PBE gives MgSiO₃ in C2/m a calculated E_g of 4.36 eV. Experimentally, MgSiO3 (enstatite, Pbca) has a band gap of 8.8 eV (300 K, normal-incidence specular reflectance). PBE+D3 predicts that the wurtzite CdTe(101̄0) surface (film thickness 8.1 Å) (remark: doubtful: it includes the strain energy of another functional's geometry) has a surface energy σ of 0.37 J/m2.